{"formula": "gaseous AlH2(CH2CHCH2)", "case": "10 Pa partial pressure, N2 buffer gas at 100 Pa", "xc": "unimolecular rate theory on r2SCAN-D4//PBE0-D3(BJ)", "remark": "the same calculation in ωB97M-V missed its lab check on main-group rates", "log10 k_uni (k_uni in s⁻¹, summed over all one-step decomposition channels) at 100 °C": -6.2, "log10 k_uni (k_uni in s⁻¹, summed over all one-step decomposition channels) at 200 °C": -1.7, "log10 k_uni (k_uni in s⁻¹, summed over all one-step decomposition channels) at 300 °C": 1.0, "log10 k_uni (k_uni in s⁻¹, summed over all one-step decomposition channels) at 400 °C": 2.7, "T_dec (total one-step unimolecular decomposition rate = 0.01 s⁻¹) [°C]": 190}